Calculated properties

clean Ir(111) vs. amorphous SiO2 with 4.1 OH/nm², initial uptake of HfCl4 with no inhibitor, P_prec = 10 Pa by transition-state theory on optB88-vdW//r2SCAN+rVV10 (no better than guessing on published processes) (remark: r2SCAN+rVV10 missed its lab check on sticking probabilities; first steps on ideal surfaces, not a film's selectivity; one patch of a glass that a learned potential made; the limits are for a further step that takes 1 s or no time; the slab has a lower form; this approach missed its lab check on selectivity; uptake on Ir(111) may be too high) → lower bound on log10 of the ratio of uptake rates, Ir(111) to SiO2, at 250 °C -4.6, lower bound on log10 of the ratio of uptake rates, Ir(111) to SiO2, at 350 °C -6.4, upper estimate of log10 of the uptake rate on Ir(111) relative to SiO2 at 250 °C 0.0, upper estimate of log10 of the uptake rate on Ir(111) relative to SiO2 at 350 °C 0.1